DFT results

Crystal & Symmetry & measured & Theory & Result \\
\hline
Cd$_{5}$MgSe$_{4}$Te$_{2}$ & P3m1, #156 & - & DFT (PBEsol) & crystal density 5.370 g/cm³; average nearest-neighbor distance ⟨d$_{NN}$⟩ 2.661 angstrom; lattice parameter a 4.391 angstrom; lattice parameter c 21.43 angstrom; ⟨d$_{NN}$⟩ (Mg site, 4-fold coordination) 2.613 angstrom \\
rock-salt ZrC & Fm-3m & bulk modulus 223 GPa (cubic, 293 K, polycrystal average from single-crystal data) & DFT (PBEsol) & bulk elastic modulus 237 GPa \\